Simulation summary

The recoil ejection of CH3 from the surface of α-cristobalite SiO2(101) with 4.9 Si-CH3 per nm² (one run with CH₃ recoiling as a unit at an initial 4.817 eV along the outward normal, bound to the surface by 1 C–Si bond, its C starting 0.70 Å below the uppermost atom, 1.63 nm² supercell at 0 K) was studied in r²SCAN molecular dynamics, where its magnetic moment enclosed by the atom-centred spheres of the CH₃ at a simulation time of 6.97 fs equals 0.00 Bohr magnetons, its magnetic moment enclosed by the atom-centred spheres of the CH₃ at a simulation time of 16.66 fs equals 0.00 Bohr magnetons, its magnetic moment enclosed by the atom-centred spheres of the CH₃ at a simulation time of 28.66 fs equals 0.32 Bohr magnetons and its magnetic moment enclosed by the atom-centred spheres of the CH₃ at a simulation time of 48.16 fs equals 0.41 Bohr magnetons.